Simulation summary

Compound & Case & Theory & Remark & Result \\
\hline
near-interfacial V_O in model 2 of an amorphous HfO$_{2}$/SiO$_{2}$ bilayer, both layers amorphous & 0.3 Å into the amorphous HfO2 from interface 1 & r2SCAN meta-GGA & one site in one model; a lower structure may be missing; the same calculation in HSE06 missed its lab check & transition level above valence band of amorphous HfO2 (+2/0) 2.68 eV \\
interstitial O near the interface of amorphous HfO2 on amorphous Al2O3 & 0.9 Å into the amorphous HfO2 from interface 1, bonded to 1 Hf + 1 O at charge +2, bonded to 2 Al + 1 Hf at charge -2 & r2SCAN meta-GGA & one site in one model; a metastable level in HSE06; the glass itself may hold the carrier; not converged with the cell's size; its depth differs with its charge; the same calculation in HSE06 missed its lab check & transition level above valence band of amorphous HfO2 (-1/-2) 0.61 eV \\